Formula	Space group	System	Method	Cell volume per atom [Å^3/atom]
monoclinic AlNbO4	C2/m	-2.4% uniaxial strain along [100]	revPBE	12.1
K₃CoV₂O₈	C2/m, #12	-	PBE+U	15.3